DFT results

Calculations on a (110) thin film of Ag6 Au1 Zn2 (film thickness ~11 Å, plane indexed on the ordered lattice, In replacing the outermost Ag atoms) with r2SCAN (remark: doubtful: the cells may differ in a second way, such as a distortion that only some of them made, so their differences needn't come from the stated change) yield an electron work function of 4.3 eV. Calculations on anticotunnite magnesium silicide(0 1 0) surface (4.2 Å thick film) with LDA yield an electron work function of 3.4 eV. Calculations on a (110) thin film of In1 Mg1 Pt1 (around 11 Å in thickness) with HSE06 yield an electron work function of 4.0 eV. Calculations on Hf1 Sb1 Ti2(0 0 1) surface (space group Cmcm, No. 63) (5.9 Å thick film) with r2SCAN+SOC yield an electron work function of 3.9 eV. Calculations on Mo4 W5(1 0 0) surface (space group I4/mmm, No. 139) (14.1 Å thick film) with r2SCAN yield an electron work function of 4.0 eV. With HSE06, we obtain for Co1 Sn4(1 0 0) surface (space group P4/nbm, No. 125) (12.4 Å thick film) an electron work function of 4.2 eV. With PBEsol, we obtain for Ag1 Cu5 Ni2(1 1 0) surface (space group Pmm2, No. 25) (6.2 Å thick film) an electron work function of 5.0 eV. With HSE03, we obtain for the (110) surface of In3Te (space group P4/mmm) (8.3 Å film) an electron work function of 4.3 eV. Calculations on Ir5 Mn1(0 1 0) surface (space group Cmmm, No. 65) (22.7 Å thick film) with rMS-RPBEl yield an electron work function of 5.2 eV. With PBEsol, we obtain for Co3 Cu3 Ni1(0 1 0) surface (space group Imm2, No. 44) (7.0 Å thick film) an electron work function of 4.8 eV. Calculations on a (001) thin film of Ag2 Al4 La3 (film thickness ~8 Å, plane indexed on the ordered lattice, Mg replacing the outermost Al atoms) with HSE12s yield an electron work function of 3.3 eV. With r2SCAN+SOC, we obtain for As1 Cu1 S1 Si1(112̄0) surface (space group R3m, No. 160) (5.6 Å thick film) an electron work function of 5.4 eV. With HSE06, we obtain for Co1 Ir1 Mo2(1 1 0) surface (space group P4/mmm, No. 123) (3.8 Å thick film) an electron work function of 4.5 eV. With HSE06, we obtain for a (0001) film of Ta5Mo2 (about 13 Å thick ({111} on the underlying cubic axes)) an electron work function of 3.6 eV. Calculations on a (11-20) film of Cs3Rb3Bi2 (about 10 Å thick, with Na for the outermost Cs) with PBEsol yield an electron work function of 2.2 eV. Calculations on the (010) surface of Rh2O3 (space group Pbcn) (7.7 Å film) with PBEsol yield an electron work function of 5.6 eV. Calculations on Au6 Ge1 Sr1(112̄0) surface (space group R3̄m, No. 166) (17.1 Å thick film) with LDA yield an electron work function of 4.8 eV. Calculations on Cr1 O4 Ru1(1 0 0) surface (space group Cmmm, No. 65) (12.6 Å thick film) with PBEsol (remark: doubtful) yield an electron work function of 5.3 eV. Calculations on the (100) surface of V2TiMoO8 (space group Cmm2) (9.7 Å film) with r2SCAN+rVV10 (remark: doubtful) yield an electron work function of 5.4 eV. Calculations on Ir1 Zn1 Zr2(0 1 0) surface (space group P2₁/m, No. 11) (4.3 Å thick film) with SG4 yield an electron work function of 3.9 eV. With N12-SX, we obtain for the (110) surface of YbB6 (space group Pm-3m) (14.5 Å film) an electron work function of 5.0 eV. As measured, YbB6 (Pm-3m) has a work function of 3.13 eV (thermionic). With PBEsol, we obtain for Mg2 Pt1(1 0 1) surface (space group I4/mcm, No. 140) (6.3 Å thick film) an electron work function of 3.9 eV. Calculations on the (0001) surface of TaRh3 (space group P63/mmc) (8.8 Å film) with r2SCAN yield an electron work function of 4.9 eV. With optPBE-vdW, we obtain for Cu4 Mn1 Se4(0 0 1) surface (space group I4̄2m, No. 121) (22.2 Å thick film) an electron work function of 4.7 eV.